First-principles data

Compound & Case & Method & Remark & Result \\
\hline
Zn replacing Si near the interface of an amorphous SiO2 layer on amorphous InGaZnO4 & 2.3 Å into the amorphous SiO2 from interface 1, at a site bonded to 4 O & TASK & one site in one model; the same calculation in HSE06 missed its lab check & (-1/-2) charge transition level above the a-InGaZnO4 VBM 1.74 eV \\
Zn replacing Al near the interface of an amorphous Al2O3 layer on amorphous InGaZnO4 & 0.0 Å into the amorphous InGaZnO4 from interface 1, at a site bonded to 5 O & HSE06 & one site in one model; a metastable level; the glass itself may hold the carrier; involves a charge at which the stack's own anions bond to each other; this method missed its lab check & (+1/0) charge transition level above the a-InGaZnO4 VBM 1.94 eV; trap depth below the conduction band of amorphous InGaZnO4, +1/0 transition 0.68 eV; (+1/0) charge transition level above the a-Al2O3 VBM 1.55 eV; trap depth below the conduction band of amorphous Al2O3, +1/0 transition 3.89 eV \\